PBEsol on r2SCAN+rVV10 geometries predicts that Sc/Sb co-substituted rutile TiO$_2$ (2 Sc and 2 Sb per 8 f.u., each replacing one Ti) (minimum-energy configuration among those sampled, fully optimized, C2/m symmetry, axes as in undistorted rutile, ordered a ≤ b) (remark: not checked against measurements) has an average Born effective charge of Sb along the a axis of 5.22 e, a ⟨Z*$_{bb}$⟩ of Sb of 5.22 e, a site-averaged BEC of Sb along c of 5.66 e, an average Born effective charge of O along the a axis of -2.61 e, a ⟨Z*$_{bb}$⟩ of O of -2.61 e and a site-averaged BEC of O along c of -2.99 e.